In4N3P in P3m1; PW91; average DOS within approximately ±0.2 eV of the Fermi level: 0.091 states/eV per atom
ZrTiCo2Si4 in Pm, +3% biaxial strain parallel to (100), zero out-of-plane strain; DFT-PBEsol; average DOS within approximately ±0.2 eV of the Fermi level: 0.548 states/eV per atom; strain energy: 28.75 meV atom⁻¹; average of the two in-plane principal stresses (tension taken as positive): 10.86 GPa
PdCoSn2 in Pnnm; DFT-PBEsol; average DOS within approximately ±0.2 eV of the Fermi level: 0.551 states/eV per atom
LaOs3Si2 in P6/mmm; LAK (remark: doubtful); average DOS within approximately ±0.2 eV of the Fermi level: 0.753 states/eV per atom
WNbS2Se2 in P3m1; rSCAN; average DOS within approximately ±0.2 eV of the Fermi level: 0.451 states/eV per atom
FePtCo in Imm2; PBE+rVV10L; average DOS within approximately ±0.2 eV of the Fermi level: 1.134 states/eV per atom; average Fermi velocity: 2.688 10⁵ m/s; spin polarization P close to the Fermi level: -69.64 %; maximum local spin moment: 2.809 μ_B
La3Al in Pm-3m, fixed La3Zn cell; optB88-vdW (remark: doubtful); average DOS within approximately ±0.2 eV of the Fermi level: 1.259 states/eV per atom; average Fermi velocity: 3.155 10⁵ m/s
IrCo5 in Amm2, at p = 6 GPa; DFT-PBE (remark: doubtful); average DOS within approximately ±0.2 eV of the Fermi level: 1.099 states/eV per atom
Pt4AgCuIn2 in P4/mmm, -1.5% uniaxial deformation along [110]; DFT (LDA); average DOS within approximately ±0.2 eV of the Fermi level: 0.242 states/eV per atom; strain energy: 2.488 meV atom⁻¹; uniaxial stress σ (positive in tension): -3.411 GPa
HfCrN2 in P-3m1; DFT-PBE; average DOS within approximately ±0.2 eV of the Fermi level: 0.289 states/eV per atom; average Fermi velocity: 4.484 10⁵ m/s; spin polarization P close to the Fermi level: 33.10 %; maximum local spin moment: 2.163 μ_B
Ta2VTiSi4 in Pmm2, +4.5% shear strain between [010] and [001]; WC; average DOS within approximately ±0.2 eV of the Fermi level: 0.479 states/eV per atom
LiCdAuSn in F-43m, on the lattice of LiMgAuSn; DFT-PBEsol; average DOS within approximately ±0.2 eV of the Fermi level: 0.232 states/eV per atom; average Fermi velocity: 10.49 10⁵ m/s
Ta3NbWMo3 in Cmm2, -0.5% isotropic strain within the (001) plane; AM05; average DOS within approximately ±0.2 eV of the Fermi level: 0.654 states/eV per atom; strain energy: 0.971 meV atom⁻¹; average of the two in-plane principal stresses (tension taken as positive): -1.772 GPa
Cu2PbSiO6 in R3; DFT-PBEsol; average DOS within approximately ±0.2 eV of the Fermi level: 0.509 states/eV per atom; spin polarization P close to the Fermi level: -97.13 %; maximum local spin moment: 0.631 μ_B
Al3FeCo2Ni2 in I4mm, +1.6% uniaxial deformation along [100]; DFT (LDA); average DOS within approximately ±0.2 eV of the Fermi level: 0.676 states/eV per atom; spin polarization P close to the Fermi level: -26.80 %; maximum local spin moment: 2.628 μ_B
Li2InSb in P4/mmm; PBE+D3(BJ); average DOS within approximately ±0.2 eV of the Fermi level: 0.279 states/eV per atom; average Fermi velocity: 10.49 10⁵ m/s